| Compound | Space group | System | Functional | Result | measured |
|---|---|---|---|---|---|
| CaZn11 | I41/amd | Ag substituting for Zn (site 1 of 3), 1 in 22 | HSE06 | ΔE_sub -0.24 eV | - |
| cinnabar-type HgSe | P3221 | Cu substituting for Hg, 1 in 12 | HSE06 | theoretical width of the largest electronic gap close to EF 0.997 eV; theoretical energy separation between the highest filled and lowest empty states 0.000 eV | undoped HgSe (F-43m): band gap = 0.0 eV (zero-gap material) |
| Ti5Sn intermetallic | - | (100) slab, about 8 Å thick, with niobium in place of the outermost titanium | PBEsol | electron work function 4.54 eV | - |
| Nb3W3Mo | Cm | Bi substituting for W (site 1 of 3), 1 in 12 | PBEsol | mean density of states in a window of roughly ±0.4 eV centred on EF 0.670 states/eV per atom | - |
| La2Ni3IrSn4 intermetallic | P-4m2 | neutral V_Sn (site 1 of 3), supercell of 30 atoms | r2SCAN+rVV10+SOC | mean density of states in a window of roughly ±0.4 eV centred on EF 0.697 states/eV per atom | - |
| Hf5AlSn2 intermetallic | C2/c | - | WC | mean density of states in a window of roughly ±0.4 eV centred on EF 0.853 states/eV per atom | - |
| Ga2Al3 | R-3m | (10-11) surface, 10.0 Å film | PBEsol+D3(BJ) | mean density of states in a window of roughly ±0.2 eV centred on EF 0.415 states/eV per atom | - |
| HfGeO4 | I4_1/a | W_Ge, 1 in every 4 substituted | r2SCAN+rVV10 | theoretical width of the largest electronic gap close to EF 2.654 eV; theoretical energy separation between the highest filled and lowest empty states 1.264 eV | - |